* Ti3GaN (space group P4/mbm): PET-OMat-S (machine-learned potential) (remark: without LO-TO splitting) ω_max(Γ) 627 1/cm
* In3Ga2P2As3 (space group Cm): PBEsol (remark: without LO-TO splitting) ω_max(Γ) 343 1/cm
* Pt5Cu (space group C2/m): MEAM (force field) (remark: without LO-TO splitting) ω_max(Γ) 192 1/cm
* Hf3Au2CuAl3 (space group P-62m): PBEsol (remark: without LO-TO splitting) ω_max(Γ) 341 1/cm
* Nb3WMo8 (space group Immm): PBEsol (remark: without LO-TO splitting) ω_max(Γ) 267 1/cm
* Hf2Ta2CN3 (space group P-3m1): PET-OMat-S (machine-learned potential) (remark: without LO-TO splitting) ω_max(Γ) 702 1/cm
* Hf3Zr2CN4 (space group I4mm): PBEsol (remark: without LO-TO splitting) ω_max(Γ) 584 1/cm
* Ba3CaMg (space group Cmcm): PBEsol (remark: without LO-TO splitting) ω_max(Γ) 138 1/cm
* YHf2N3 (space group P-3m1): PET-OMAD-S (machine-learned potential) (remark: without LO-TO splitting) ω_max(Γ) 551 1/cm
* Rb5AgAs2 (space group R-3m): PBEsol (remark: without LO-TO splitting) ω_max(Γ) 208 1/cm
* MgLa2N2 (space group I4/mmm): PBEsol (remark: without LO-TO splitting) ω_max(Γ) 403 1/cm
* La4AsTe3 (space group R-3m): PBEsol (remark: without LO-TO splitting) ω_max(Γ) 172 1/cm
* CdInSbSe (space group R3m): PBEsol (remark: without LO-TO splitting) ω_max(Γ) 185 1/cm
* Cd4HgSe5 (space group R3m): Stillinger-Weber (force field) (remark: without LO-TO splitting) ω_max(Γ) 258 1/cm
* TaNbNi (space group Fddd): MACE-MPA-0 (machine-learned potential) (remark: without LO-TO splitting) ω_max(Γ) 264 1/cm
* TaOsSb (space group F-43m): PBEsol (remark: without LO-TO splitting) ω_max(Γ) 201 1/cm
* HfIr2In (space group I4/mmm): PBEsol (remark: without LO-TO splitting) ω_max(Γ) 188 1/cm
* La8Ir3 (space group R-3): MACE-MPA-0 (machine-learned potential) (remark: without LO-TO splitting) ω_max(Γ) 121 1/cm
* FeCo3Ga2 (space group P4/mmm): PBEsol (remark: without LO-TO splitting) ω_max(Γ) 290 1/cm
* Ta2V2C3 (space group C2/m): PBEsol (remark: without LO-TO splitting) ω_max(Γ) 741 1/cm
* Au7In6Sb2 (space group P-3m1): PBEsol (remark: without LO-TO splitting) ω_max(Γ) 143 1/cm
* WMoS2Te2 (space group P2/m): PET-OMAD-S+D3(BJ) (machine-learned potential) (remark: without LO-TO splitting) ω_max(Γ) 415 1/cm
* SrZnO2 (space group R-3m): rigid-ion Morse (force field) (remark: doubtful: it relaxed to a cell whose proportions differ from the given one's by over 8%; without LO-TO splitting) ω_max(Γ) 792 1/cm
* RuTlF6 (space group R-3m): PBEsol (remark: without LO-TO splitting) ω_max(Γ) 621 1/cm